DFT results

We ran r2SCAN on HSE06 geometries on a nearest-neighbor Mn_Ga–Ge_Ga pair in hexagonal GaN (charge 0, spin 5/2, about C1 symmetry, nucleus: Ga with 4 N at 1.91 to 1.96 Å, 3.18 Å from the atom with the most spin, the lower in isotropic coupling's size of 2 such) and found that its ⁶⁹Ga quadrupole coupling constant is -8.77 MHz and its N↑ − N↓ in the atom's Voronoi cell is 0.008 electrons.